First-principles data

Calculations on Tl2ScPuS4 (space group P2/m) with r2SCAN+rVV10 yield an electron effective mass m* of 6.40 m0.